Q: What does transition-state theory on rev-vdW-DF2//r2SCAN+rVV10 give for the etch step (*O)SiF3 + H(g) → *O• + SiHF3(g) (H• breaking the last Si-O back bond, from the Si side; once the site has reacted with 1 HF) on geminal-silanol-terminated α-quartz SiO₂(0001) (9.7 OH nm⁻²) (1.44 nm² cell) (remark: r2SCAN+rVV10 missed its lab check on barriers; a lower path may exist; semilocal DFT tends to lower or remove radicals' barriers; the products lie above the transition state)?
A: The log10 of the reaction rate per free site in s⁻¹ from the gas phase at 1 Torr and 25 °C is -21.3, the log10 of the reaction rate per free site in s⁻¹ from the gas phase at 1 Torr and 250 °C is -10.0 and the log10 of the reaction rate per free site in s⁻¹ from the gas phase at 1 Torr and 600 °C is -4.1.

Q: What does transition-state theory on r2SCAN+rVV10 give for the reaction SiF4(g) → SiF3* + F* (dissociative adsorption) at the two atoms of one dimer (bare Ge and bare Ge) on otherwise H-covered Ge(001)-2×1 (2.56 nm² cell) (remark: this method missed its lab check on barriers)?
A: The log10 of the reaction rate per free site in s⁻¹ from the gas at 1 Torr and 300 °C is -1.8, the log10 of the reaction rate per free site in s⁻¹ from the gas at 1 Torr and 400 °C is -1.2, the log10 of the reaction rate per free site in s⁻¹ from the gas at 1 Torr and 500 °C is -0.8, the log10 k_ads→TS (k in s⁻¹) at 300 °C is 5.9, the log10 k_ads→TS (k in s⁻¹) at 400 °C is 6.7 and the log10 k_ads→TS (k in s⁻¹) at 500 °C is 7.3.